Computed values

formula	case	theory	remark	result
an N dangling bond (backed by three Ga) near the interface of Al2O3 on Al0.25Ga0.75N(0001)	1.0 Å into the Al0.25Ga0.75N from interface 2, the N face, (000-1), of Al0.25Ga0.75N against Al2O3, total charge +1, reaction: among the atoms of N-H + H on an anion, a step that breaks N-H and O-H and forms N-H and O-H	HISS	one path at one site in one model; not checked against measurements	initial state (IS) energy with the zero set at the noninteracting neutral dangling bond, gas-phase H2 and Al0.25Ga0.75N valence-band-edge hole -4.71 eV; final-state energy relative to the isolated neutral dangling bond, gas-phase H2 and a hole at the Al0.25Ga0.75N VBM -4.71 eV
dangling bond on an N atom bonded to two Ga and one Al, near Si3N4/polar-Al0.25Ga0.75N interfaces	0.8 Å into the Al0.25Ga0.75N from interface 2, the N face, (000-1), of Al0.25Ga0.75N against Si3N4, total charge +1, reaction: N-H + H on an anion → bare N + H2	hybrid DFT (HSE06)	one path at one site in one model; an end point may not be fully relaxed; the path dips below its start; not checked against measurements	initial state (IS) energy with the zero set at the noninteracting neutral dangling bond, gas-phase H2 and Al0.25Ga0.75N valence-band-edge hole -6.19 eV